According to r2SCAN meta-GGA, Zn₂Ga₈Sn (#65) has a Zn 3d orbital occupancy per atom of 9.9, an occupied Zn 3d band center relative to the Fermi level of -7.75 eV, a Ga 4s orbital occupancy per atom of 1.2, an occupied Ga 4s band center relative to the Fermi level of -6.11 eV, a Ga 4p orbital occupancy per atom of 2.1 and an occupied Ga 4p band center relative to the Fermi level of -3.75 eV.
At the r2SCAN meta-GGA level, BaPd₆Sn₄ (#187) shows a free-carrier plasma frequency of 3.52 eV, a root mean square (RMS) electron velocity on the Fermi surface of 4.90 ×10⁵ m/s, an electrical resistivity times electron MFP of 21.2 ×10⁻¹⁶ Ω m², a min. plasma freq. of 2.79 eV, a maximum plasma energy ħω_p of 4.65 eV and a resistivity × MFP along the best axis of 13.2 ×10⁻¹⁶ Ω m².